DFT results

Compound & System & Method & Remark & Stable charge state with the Fermi level at the VBM of monolayer WSe$_{2}$ [e] & Stable defect charge at E$_{C}$ − E$_{F}$ = 0 in 1L WSe$_{2}$ [e] \\
\hline
tungsten on the hafnium site near the a-HfO$_{2}$/1L-WSe$_{2}$ interface & layer: amorphous HfO$_{2}$, distance from interface 1: 5.9 Å, bonded atoms: 7 O & TASK & one site in one model; shallow levels aren't counted & 2 & 0.00 \\